Task: estimate the PET-OMat-S (machine-learned potential) result for RhCu7 [P2/m].
Answer: wavenumber of the lowest-lying optical phonon at the Brillouin zone centre (negative if imaginary) 66.93 cm⁻¹

Task: estimate the r²SCAN+D3(BJ) result for UCd2O5 [C2/c].
Answer: calculated E_g (direct) 2.255 eV

Task: estimate the SCAN result for wurtzite-derived Mg2PN3.
Answer: calculated E_g (direct) 5.034 eV

Q: What does r²SCAN give for BaAu2SiS3Se [C2] (ordered C2 structure with 40% unlike-atom pairs)?
A: The formation enthalpy is -0.97 eV atom⁻¹.

Q: What does HSE06 give for MnRh5Ag2 [I4/mmm] (using the MnRh5Cu2 cell parameters)?
A: The calculated band-gap energy is 0.00 eV.

Task: estimate the r²SCAN result for SrPbMo2O8 [I-4] (using the CaPbMo2O8 cell parameters).
Answer: electron effective mass 1.77 m_0

Task: estimate the r²SCAN+D3(BJ) result for WReS4 [P-3m1].
Answer: formation enthalpy -0.68 eV atom⁻¹

Q: What does vdW-DF give for C4H12Cl2CoN20 [P4nc] (pressurized to 8 GPa)?
A: The maximum spin magnetic moment on a single atom is 0.857 μB.

Q: What does vdW-DF-cx give for SnSi3O6 [R3] (R3 order with 54% unlike pairs) (remark: doubtful: it includes the strain energy of another functional's geometry)?
A: The ΔE relative to the R3 ordered structure (46% unlike pairs) is -507.8 meV/atom.

Q: What does PBEsol give for SnHg3S4 [P-43m] (remark: doubtful)?
A: The static ε_r is 19.3.

Task: estimate the r²SCAN result for LiLuCl4 [I4_1/a] (biaxial ε_∥ = +1.2%, (100) plane).
Answer: electron effective mass 6.80 m_0

Q: What does Stillinger-Weber (force field) give for HgZn3S3Te [R3m]?
A: The elastic stiffness coefficient c44 is 20.97 GPa, the Poisson's ratio (Voigt–Reuss–Hill average) is 0.383, the polycrystalline longitudinal sound velocity is 4.778 km s⁻¹, the polycrystalline transverse sound velocity is 2.081 km s⁻¹ and the Debye temperature (elastic) is 246.1 K.

Q: What does PBEsol give for Cu6ZnO8 [Fm-3m]?
A: The DOS near E_F (about ±0.4 eV) is 0.473 states/eV per atom.

Q: What does r²SCAN give for AuAg4Zn4 [I4/mmm]?
A: The bulk modulus B is 109 GPa.

Task: estimate the PET-OMat-S (machine-learned potential) result for TiCr5In2 [P-4m2].
Answer: elastic stiffness coefficient c44 40.10 GPa, Poisson's ratio (Voigt–Reuss–Hill average) 0.304, polycrystalline longitudinal sound velocity 4.711 km s⁻¹, polycrystalline transverse sound velocity 2.501 km s⁻¹ and Debye temperature (elastic) 339.8 K

Task: estimate the HSE06 result for TaTi2SiC4 [P3m1] (-4.5% biaxial (10-10) strain at constant perpendicular cell length).
Answer: calculated band-gap energy 0.00 eV